First-principles data

Compound, Case, Functional, Remark, Result
clean anatase TiO2(101) surface, "Cl atom (in Cl3Hf; bonded to Hf) of the adsorbed product of the step HfCl4 → HfCl3* + Cl*, coverage = 0.86/nm2", PBEsol ΔSCF on r2SCAN+rVV10 geometries, "its lab check passed, but had no case like this; the product may have lower forms", "Cl 2p3/2 BE (vs. E_vac of the adsorbate-free surface, one-point calibration to experiment) 203.78 eV"
amorphous Al2O3 with a surface OH density of 7.2 nm⁻², "Cl atom (bonded to Ga; accepting an H bond from O; one of 3 alike) of intact adsorbed GaCl3, coverage = 0.90/nm2", HSE06 ΔSCF on r2SCAN+rVV10 geometries, "its lab check passed, but had no case like this; one small patch, and a learned potential made the glass; the surface is metastable, as it has a lower form; a bond of the surface opens", "Cl 2p3/2 BE (vs. E_vac of the adsorbate-free surface, one-point calibration to experiment) 204.24 eV"
GaAs(110) (clean surface), "Cl atom (bonded to Hf; one of 2 alike) of intact adsorbed HfCl4, coverage = 0.74/nm2", HSE06 ΔSCF on r2SCAN+rVV10 geometries, "its lab check passed, but had no case like this", "Cl 2p3/2 BE (vs. E_vac of the adsorbate-free surface, one-point calibration to experiment) 203.76 eV"
clean NiSi(010) surface (indexed in Pnma with b as the shortest axis), "Cl atom (in Cl3Ta; bonded to Ta) of reacted TaCl5 (split into Cl3Ta (on Ni and Si) and 2 × Cl (on Si)), coverage = 0.89/nm2", RPBE ΔSCF on r2SCAN+rVV10 geometries, "its lab check passed, but had no case like this; the thin slab distorts; the surface is metastable, as it has a lower form; other products may be lower", binding energy Eb of the chlorine 2p3/2 level with respect to the Fermi energy after calibration to one experimental line 198.79 eV
bare Ru(0001) surface, "Cl atom (in Cl2Si; bonded to Si, and to Ru of the surface) of reacted SiHCl3 (split into Cl2Si (on Ru), H (on Ru) and Cl (on Ru)), coverage = 0.99/nm2", r2SCAN ΔSCF on r2SCAN+rVV10 geometries, "its lab check passed, but had no case like this; other products may be lower", binding energy Eb of the chlorine 2p3/2 level with respect to the Fermi energy after calibration to one experimental line 198.78 eV
bare W(110) surface, "Cl atom (bonded to 3 W of the surface) of the adsorbed product of the step MoO2Cl2 → MoO2Cl* + Cl*, coverage = 0.88/nm2", RPBE ΔSCF on r2SCAN+rVV10 geometries, "its lab check passed, but had no case like this; the product may have lower forms", binding energy Eb of the chlorine 2p3/2 level with respect to the Fermi energy after calibration to one experimental line 199.59 eV
"monoclinic HfO2(001) after amination, with bridge-bonded NH2 at 3.8 nm⁻² and bridge-bonded OH at 3.8 nm⁻²", "Cl atom (in Cl3Hf; bonded to Hf, and to Hf of the surface; accepting an H bond from N) of the adsorbed product of the step N-H* + HfCl4 → N-HfCl3* + HCl, coverage = 0.95/nm2", PBEsol ΔSCF on r2SCAN+rVV10 geometries, "its lab check passed, but had no case like this; the surface is metastable, as it has a lower form; the product may have lower forms", "Cl 2p3/2 BE (vs. E_vac of the adsorbate-free surface, one-point calibration to experiment) 203.14 eV"
"Si(100)-(2×1) with every dimer capped by one OH and one H, the OH groups aligned on one side of the row", "Cl atom (bonded to Al; accepting an H bond from O) of intact adsorbed AlMe2Cl, coverage = 0.85/nm2", r2SCAN ΔSCF on r2SCAN+rVV10 geometries, "its lab check passed, but had no case like this", "Cl 2p3/2 BE (vs. E_vac of the adsorbate-free surface, one-point calibration to experiment) 203.17 eV"